Simulation summary

| formula | case | method | remark | energy change of the overall reaction per etched atom [eV] |
|---|---|---|---|---|
| fluorine-passivated α-Al2O3(0001) with 15.3 fluorine atoms per nm² | reaction Al* + 3 F* + 3 HI(g) → Al vacancy + AlI3(g) + 3 HF(g) at a top Al atom (originally bonded to 3 O and 3 F), cell area 1.37 nm² | r2SCAN+rVV10 | this method missed its lab check on which materials etch | 5.81 |